First-principles data

| crystal | space group | system | method | remark | result |
|---|---|---|---|---|---|
| Cs2CdAsH(010) | P21/m, monoclinic | film thickness 4.5 Å | PBEsol | - | calculated band gap E_g 1.35 eV |
| PdAu2Sn4(010) | C2/m, monoclinic | film thickness 6.3 Å | r2SCAN | - | surface energy γ 0.80 J m⁻² |
| In2Al5GaSb2As6 | Fmm2, orthorhombic | - | PET-OMat-S (machine-learned potential) | - | volume per atom 26.6 A^3/atom |
| TaPt8(001) | I4/mmm, tetragonal | film thickness 3.9 Å | r2SCAN+SOC | - | E_vac − E_F 5.53 eV |
| triclinic CaGe2O5 | - | Ge-site Na (site 1 of 3), 1 out of 8 | HSE06 | - | calculated largest gap near E_F 2.403 eV; calculated energy gap between occupied and unoccupied states 2.403 eV; cell spin magnetic moment 3 μ_B |
| YSc2N3(100) | Pmmn, orthorhombic | film thickness 6.5 Å | HISS | - | ionization potential (IP) 3.86 eV |
| NiSnSb | R-3m, rhombohedral | Sb-site Bi, 1 out of 8 | PET-OMAD-S (machine-learned potential) | - | substitution energy 0.22 eV |
| ZrNbSe4 | P2/m, monoclinic | freestanding sheet, layer count 2 | HISS+SOC | doubtful | E_vac − E_F 5.24 eV |
| distrontium cuprate (Sr2CuO3) | Immm, orthorhombic | - | TM | - | density of electronic states g(E) within roughly 0.4 eV on either side of the Fermi level 0.129 states/eV per atom |
| SrMgSe2 | R-3m | (10-10) surface, 9.5 Å film | r2SCAN+SOC | doubtful: the cells may differ in a second way, such as a distortion that only some of them made, so their differences needn't come from the stated change | ionization potential (IP) 4.45 eV |
| Nb4Pd5 | I4/mmm, tetragonal | neutral Pd on the Nb site, 27-atom simulation cell | r2SCAN | - | average outward displacement of the defect's nearest neighbors -0.002 Å; maximum host-atom displacement 0.115 Å |
| NbIr7 | Fm-3m, cubic | neutral interstitial C, Ir-rich limit, 32-atom supercell | rVV10 | doubtful: it includes the strain energy of another functional's geometry | energy of formation 3.02 eV |
| Ba2Sr2Ge2AsSe7 | P1, triclinic | two solute atoms far from each other | HISS | - | calculated largest gap near E_F 1.120 eV; calculated energy gap between occupied and unoccupied states 1.120 eV |
| CdHg4Te5 | I-4, tetragonal | neutral Te self-interstitial, vs. pure elements, 30 atoms/cell | r2SCAN+rVV10+SOC | doubtful: it includes the strain energy of another functional's geometry | energy of formation 1.30 eV |
| CaPdF5 | C2/c, monoclinic | - | HSE06 | doubtful: a missing or small moment may come from starting with too little spin, or none | calculated largest gap near E_F 3.254 eV; calculated energy gap between occupied and unoccupied states 0.000 eV |
| Cd5S2Se2Te(010) | Cm, monoclinic | film thickness 8.6 Å | r2SCAN | - | surface energy γ 0.35 J m⁻² |
| Y4Ni3Bi8 | P-4m2, tetragonal | neutral Ni self-interstitial, vs. pure elements, 30 atoms/cell | PET-OMat-S (machine-learned potential) | - | energy of formation 0.04 eV |
| BaSrSnBiO6 | F-43m, cubic | - | TPSS | - | volume per atom 15.4 A^3/atom |
| Cr3Se8 | R-3, rhombohedral | neutral Se on the Cr site, 33-atom simulation cell | PBEsol | - | density of electronic states g(E) within roughly 0.4 eV on either side of the Fermi level 0.298 states/eV per atom; DOS spin polarization near E_F -38.14 %; cell spin magnetic moment 20 μ_B; maximum site-projected spin moment 2.733 μ_B |
| La3BiO6 | R-3, rhombohedral | La-site Lu, 1 out of 12 | HSE06 | - | calculated largest gap near E_F 3.780 eV; calculated energy gap between occupied and unoccupied states 3.780 eV |
| OsSbTe(001) | P21/c, monoclinic | film thickness 9.2 Å | optB88-vdW | doubtful: it includes the strain energy of another functional's geometry | surface energy γ 1.17 J m⁻² |
| Ca8Sb5Te | I-4, tetragonal | Sb-site As (site 1 of 2), 1 out of 10 | LDA | doubtful: it includes the strain energy of another functional's geometry | substitution energy -0.23 eV |
| RbZn4P3 | R-3m | C substituting for P (4-fold site), 1 in 12 | HSE06 | doubtful | cell spin magnetic moment 0.000 μ_B; maximum site-projected spin moment 0.000 μ_B |
| Sc4PdCu2Ga | R-3m, rhombohedral | - | PET-OMat-S (machine-learned potential) | - | formation energy per atom -0.53 eV/atom |